Calculated properties

MgMn2NbO6 [P1] by PBEsol => conduction-band effective mass 2.18 m_e
GeHfO₄ [No. 38] by PBEsol => conduction-band effective mass 0.70 m_e